GeNO₂Sc in #74, on the lattice of ScTiNO2; PBEsol0; energy at which optical absorption first reaches 10 per micrometre: 4.279 eV; R(589 nm): 17.17 %; refractive index at 589 nm: 2.415; optical constant k at λ = 589 nm: 0.000; refractive index at 193 nm: 2.604; optical constant k at λ = 193 nm: 1.258
Ag₂CdSe₄Si in #31; HSE06; energy at which optical absorption first reaches 10 per micrometre: 3.185 eV; R(589 nm): 22.32 %; refractive index at 589 nm: 2.784; optical constant k at λ = 589 nm: 0.130; refractive index at 193 nm: 2.373; optical constant k at λ = 193 nm: 1.557